{"formula": "CaTa4O11", "sg": "P6_322, no. 182", "case": "substitutional Cu impurity at the Ca site", "xc": "r2SCAN, against HSE06's band edges", "donor ionization energy [eV]": 4.21, "acceptor level above the VBM [eV]": 2.59, "min(E_T − E_V, E_C − E_T) for the deepest defect level [eV]": 2.52}
{"formula": "chalcopyrite CdGeAs2", "sg": "I-42d", "case": "interstitial Li", "xc": "a hydrogen-like model (on r2SCAN's band mass)", "remark": "a hydrogen-like estimate", "donor ionization energy [eV]": 0.00, "min(E_T − E_V, E_C − E_T) for the deepest defect level [eV]": 0.00}
{"formula": "B4C", "sg": "Cm, no. 8", "case": "substitutional Be impurity at the B site", "xc": "r2SCAN, against HSE06's band edges", "donor ionization energy [eV]": 2.51, "min(E_T − E_V, E_C − E_T) for the deepest defect level [eV]": 1.73, "acceptor transition level of the dopant relative to the valence-band maximum [eV]": 2.07}
{"formula": "K3DyAs2S8", "sg": "C2/c, no. 15", "case": "Cd interstitial", "xc": "r2SCAN+rVV10, against HSE06's band edges", "remark": "4f levels left out", "donor ionization energy [eV]": 1.54, "acceptor level above the VBM [eV]": 2.07, "min(E_T − E_V, E_C − E_T) for the deepest defect level [eV]": 1.23}